formula  symmetry  case  method  remark  result  experiment
CdF2  -  (111) film, about 10 Å thick  HSE06@PBE  -  ionization potential 9.97 eV  -
Al2InGaO6  R3  -  PBE  -  mean electron effective mass 0.29 electron masses  -
NaZnAs  P4/nmm  neutral Na vacancy, 24-atom cell, from the pure elements  PBE  doubtful: it includes the strain energy of another functional's geometry  formation energy 1.12 eV  -
PdInSn2  P-3m1  -  PBEsol  -  density of states within about 0.2 eV of the Fermi level 0.407 states/eV per atom; mean Fermi velocity 7.312 10⁵ m/s  -
Ga4AlSb5  Imm2  (100) surface, 6.6 Å film  r2SCAN  -  computed band gap 0.26 eV  Al0.2Ga0.8Sb (alloy, F-43m): band gap 0.94 eV (300 K, cast ingot, p-type 8.6e17 to 2.8e18 cm-3, optical)
L12 NiPt3  -  -  PBEsol  -  density of states within about 0.4 eV of the Fermi level 1.427 states/eV per atom; spin polarisation near the Fermi level -30.66 %; largest spin moment on one atom 0.739 μB  -
Ta  -  thin film exposing the (110) face, thickness ~9 Å, Nb replacing the outermost Ta atoms  MS2  -  computed band gap 0.00 eV  -
Al2B3N5  Cm  neutral vacant Al site (site 2 of 2), relative to the pure elements, supercell of 30 atoms  PBEsol  -  formation energy 6.86 eV  -
PtPBr  P3m1  -  PBE+D3(BJ)  -  shear modulus (Hill average) 16.30 GPa; Young's modulus (Hill average) 42.48 GPa; elastic constant C11 117.4 GPa; elastic constant C12 42.04 GPa; elastic constant C13 22.75 GPa; elastic constant C33 23.56 GPa  -
Na3As-type Na3P  -  (0001) surface plane, t_film = 4.4 Å  PBEsol  -  ionization potential 2.60 eV  -
MnNiAl2  P4/mmm  (110) surface plane, t_film = 4.0 Å  PBE  -  mean distance to the nearest neighbour 2.493 Å; distance between the film's outermost nuclei 2.099 Å; shortest distance between two atoms 2.445 Å  -
t-Te  -  (10-11) surface plane, t_film = 15.8 Å  rSCAN  doubtful: the cells may differ in a second way, such as a distortion that only some of them made, so their differences needn't come from the stated change  work function 4.75 eV  Te (P3121): work function 4.73 eV (approximate, photoelectric threshold)
Si2GeN4  P21/m  (010) surface plane, t_film = 4.4 Å  PET-OMat-S (machine-learned potential)  -  surface energy 2.50 J/m²  -
WVO4  Cmmm  (100) surface plane, t_film = 10.0 Å  MACE-MPA-0 (machine-learned potential)  -  surface energy 1.29 J/m²  -
Li2Sc2TeSe3  R3m  -  PBEsol  -  density 3.574 g/cm³; mean distance to the nearest neighbour 2.567 Å; lattice constant a 4.332 Å; lattice constant c 40.16 Å; mean distance from Te to its 4 nearest neighbours 2.641 Å; mean distance from Se to its 4 nearest neighbours 2.599 Å  -
ZrSiC2  R3m  (11-20) surface plane, t_film = 4.9 Å  HSE06  -  electron affinity 3.39 eV  -